DFT results

BiNiO3 (bismuth nickelate) [P2_1/m, #11], neutral vacant nickel site, site 2d at 0.5 0 0.5, Ni-rich | r2SCAN+U | defect formation energy: 2.99 eV
Sc2GeTe [P63/mmc], neutral Te vacancy, Te-rich | DFT-r2SCAN | defect formation energy: 3.80 eV
hexagonal dysprosium oxide, neutral vacant oxygen site, site 1a at 0 0 0, O-rich | DFT-r2SCAN | defect formation energy: 6.74 eV
Pt2Ni2La3Ge4 [Immm, #71], neutral vacant platinum site, Pt-rich | DFT-r2SCAN | defect formation energy: 1.99 eV